{"formula": "K2NaIrCl6", "sg": "I4/m", "xc": "r2SCAN+rVV10", "E_coh with spin-orbit coupling [eV/atom]": 3.42}
{"formula": "ZrW2O8", "sg": "P-3m1", "xc": "r2SCAN+rVV10", "E_coh with spin-orbit coupling [eV/atom]": 6.71}
{"formula": "RbTaSiS5", "sg": "P-1", "xc": "r2SCAN+rVV10", "E_coh with spin-orbit coupling [eV/atom]": 4.74}
{"formula": "C20H20Cl2N4PtS4", "sg": "P-1", "xc": "r2SCAN+rVV10", "E_coh with spin-orbit coupling [eV/atom]": 4.82}
{"formula": "Na3Mg2OsO6", "sg": "C2/m", "xc": "DFT (r2SCAN)", "E_coh with spin-orbit coupling [eV/atom]": 4.71}
{"formula": "K2CuPt2O6", "sg": "C2/m", "xc": "DFT (r2SCAN)", "E_coh with spin-orbit coupling [eV/atom]": 4.05}
{"formula": "RuIrF6", "sg": "P312", "xc": "DFT (r2SCAN)", "E_coh with spin-orbit coupling [eV/atom]": 3.92}
{"formula": "MnSc2HfS6", "sg": "R3", "xc": "DFT (r2SCAN)", "E_coh with spin-orbit coupling [eV/atom]": 5.30}
{"formula": "LaPtF7", "sg": "P2_1/c", "xc": "DFT (r2SCAN)", "E_coh with spin-orbit coupling [eV/atom]": 4.56}
{"formula": "Rb2NiWS4", "sg": "Fddd", "xc": "r2SCAN+rVV10", "E_coh with spin-orbit coupling [eV/atom]": 4.38}
{"formula": "Li2TaNbO4", "sg": "P-6m2", "xc": "DFT (r2SCAN)", "E_coh with spin-orbit coupling [eV/atom]": 6.14}
{"formula": "Zn4Ta2O9", "sg": "P-1", "xc": "DFT (r2SCAN)", "E_coh with spin-orbit coupling [eV/atom]": 5.40}
{"formula": "OsOCl4", "sg": "P2_1/c", "xc": "r2SCAN+rVV10", "E_coh with spin-orbit coupling [eV/atom]": 3.41}
{"formula": "Ta2OCl8", "sg": "C2/m", "xc": "r2SCAN+rVV10", "E_coh with spin-orbit coupling [eV/atom]": 4.40}
{"formula": "RbPt2S3", "sg": "R-3m", "xc": "DFT (r2SCAN)", "E_coh with spin-orbit coupling [eV/atom]": 4.11}
{"formula": "Y4RhIr3", "sg": "P4/mmm", "xc": "DFT (r2SCAN)", "E_coh with spin-orbit coupling [eV/atom]": 5.95}
{"formula": "C9H19Cl2N3O5Pt", "sg": "P-1", "xc": "r2SCAN+rVV10", "E_coh with spin-orbit coupling [eV/atom]": 4.31}
{"formula": "Pt2VS6", "sg": "P-1", "xc": "r2SCAN+rVV10", "E_coh with spin-orbit coupling [eV/atom]": 4.41}
{"formula": "LaTa2O5N", "sg": "P1", "xc": "DFT (r2SCAN)", "E_coh with spin-orbit coupling [eV/atom]": 7.24}
{"formula": "Y3PtN", "sg": "Cmcm", "xc": "DFT (r2SCAN)", "E_coh with spin-orbit coupling [eV/atom]": 5.72}
{"formula": "C4H10Cl4O2W", "sg": "Cc", "xc": "r2SCAN+rVV10", "E_coh with spin-orbit coupling [eV/atom]": 4.01}
{"formula": "Na3Mg2IrO6", "sg": "C2/m", "xc": "DFT (r2SCAN)", "E_coh with spin-orbit coupling [eV/atom]": 4.48}
{"formula": "double perovskite Ca2MgIrO6", "xc": "DFT (r2SCAN)", "E_coh with spin-orbit coupling [eV/atom]": 5.26}
{"formula": "K3TaO4", "sg": "I-42m", "xc": "DFT (r2SCAN)", "E_coh with spin-orbit coupling [eV/atom]": 5.09}